DFT results

crystal  system  theory  remark  ⁷¹Ga quadrupole coupling constant (C_Q) [MHz]  electric-field-gradient (EFG) asymmetry η
amorphous InGaZnO4 of low density (5.53 g/cm³)  Ga atom (bonded to 5 O; 3.67 Å from the defect) at an O vacancy holding one H (charge -1; as H on metal; the missing O was bonded to 1 Ga and 3 Zn; nearest metals Zn at 2.0 Å, Ga at 2.2 Å, Zn at 2.5 Å, Zn at 2.5 Å and Zn at 2.7 Å)  DFT (r2SCAN)  such values missed their lab check; a learned potential made the glass; it may ionize in a larger cell; metals trap two of the electrons, and in HSE06 such forms are almost never as stable as charge +1  -8.6  0.20